First-principles data

1. O vacancy in amorphous In–Ga–Zn–O with a cation ratio In:Ga:Zn of 1:4:1: r2SCAN meta-GGA (remark: a learned potential made the glass; not checked against measurements) site-to-site spread (SD) of the lowest single-jump vacancy barrier, q = +2 0.29 eV